* gas-phase reaction VO(OiPr)3 → VO(OiPr)2 + OiPr: a collision-limit estimate on ωB97M(2)//PBE0-D3(BJ) (remark: not checked against measurements) common logarithm of an upper bound on the high-pressure-limit rate constant in s⁻¹ at 200 °C -20.7, common logarithm of an upper bound on the high-pressure-limit rate constant in s⁻¹ at 300 °C -13.2, common logarithm of an upper bound on the high-pressure-limit rate constant in s⁻¹ at 400 °C -7.9
* threefold-coordinated Si atom with one dangling bond and three N neighbours, near the interface between Si3N4 and the polar faces of GaN, 5.1 Å into the amorphous Si3N4 from interface 2, the N face, (000-1), of GaN against Si3N4, total charge 0, reaction: Si• + H2 → Si-H + H: r²SCAN (remark: one path at one site in one model; not checked against measurements) energy barrier from the initial state to the transition state 0.40 eV, backward barrier 0.12 eV, energy of reaction (final minus initial state) 0.28 eV